We ran r2SCAN on HSE06 geometries on a Li dopant on a Zr site in monoclinic ZrO<sub>2</sub> (space group P2<sub>1</sub>/c) (spin-1/2 center with charge -2 and roughly C1 symmetry) (remark: this charge is never the stable one) and found that its total spin-up minus spin-down population of the Li atoms is 0.00 electrons, its total spin-up minus spin-down population of the O atoms is 1.04 electrons and its total spin-up minus spin-down population of the Zr atoms is -0.04 electrons.
We ran harmonic transition-state theory on r2SCAN+rVV10//rev-vdW-DF2 on the reaction CHCCHCHCC* → CCHCHCC* + CH* on Al-terminated D023-ZrAl3(110) (remark: the same calculation in rev-vdW-DF2 missed its lab check on barriers) and found that its 200 °C forward rate constant, log10(k/s⁻¹) is 1.8, its 300 °C forward rate constant, log10(k/s⁻¹) is 3.8, its 400 °C forward rate constant, log10(k/s⁻¹) is 5.3 and its base-10 logarithm of the per-site reverse rate constant in s⁻¹ at 300 °C and unit coverages is 1.4.
We ran r2SCAN+rVV10 on r2SCAN geometries on one impact of a neutral 50 eV Ar atom on α-cristobalite SiO<sub>2</sub>(101) with 4.9 single silanols per nm² (incident along the normal, aimed at a point 0.1 Å from the highest Si atom, on a line that passes 0.87 Å from O at the top and 1.68 Å from H 0.1 Å above the top, slab at 0 K, at the moment of the greatest force on the projectile) (remark: not checked against measurements; one trajectory, not a mean) and found that its potential energy referenced to the undisturbed surface and a distant projectile is 16.31 eV.
When ZrCl4 adsorbed on Si(111), with one OH on each top Si atom (coverage 0.87 per nm², intact) is calculated with ωB97M-V//r2SCAN+rVV10 (remark: not checked against measurements; an idealized termination; at best metastable, as a reacted form is lower in r2SCAN+rVV10), the E<sub>ads</sub> (negative for stable adsorption) is -1.22 eV.
When the reaction H2Se(g) → SeH* + H* (dissociative adsorption; SeH goes to the Ga atom and H to the As atom) at two bonded surface atoms (bare Ga and bare As) on bare GaAs(110) surface (A = 1.35 nm² per surface cell) is calculated with r2SCAN+rVV10, the ZPE contribution to the surface reaction barrier E<sub>a</sub>, referenced to the adsorbed reactant is -0.07 eV, the zero-point energy correction to the transition-state energy relative to the separated reactants is -0.02 eV, the ZPE correction to the adsorption energy of the unreacted adsorbed state is 0.05 eV and the ZPE contribution to the overall reaction energy, from the separated reactants to the product is 0.06 eV.
We ran DFT-r2SCAN on Sn on Mo's site in MoN (space group Pnma) and found that its partial charge on tin from Bader analysis is 1.79 e, its atomic magnetic moment of tin is 0 Bohr magnetons, its relaxation volume is 5.3 Å³, its shortest Sn-N interatomic distance is 2.19 Å and its shortest Sn-Mo interatomic distance is 2.74 Å.
When O at a subsurface interstitial site of Ir(111) (9 O adatoms per cell (15.5 nm⁻²), the most weakly bound one moved to its preferred subsurface site no deeper than 2.15 Å while the rest remain adsorbed) is calculated with RPBE on rescaled rev-vdW-DF2 geometries (remark: the same calculation in rev-vdW-DF2 missed its lab check on pure metals; metastable, as a structure with a displaced host atom lies lower; reference state: metastable, as a structure with a displaced host atom lies lower), the energy difference ΔE with respect to O at the surface adsorption site is 1.24 eV.
We ran r2SCAN on HSE06 geometries on a H interstitial paired with a vacant B site in BN (space group F-43m) (charge 0, spin 1, about C3v symmetry, nucleus: N with 4 B at 1.56 to 1.58 Å, 2.45 Å from the atom with the most spin, mean of 3 alike) (remark: in a test radical the isotropic part was over 25% off the all-electron value) and found that its ¹⁴N isotropic hyperfine coupling constant is 3.05 MHz and its ¹⁴N anisotropic hyperfine constant b (A∥ = a + 2b) is 1.19 MHz.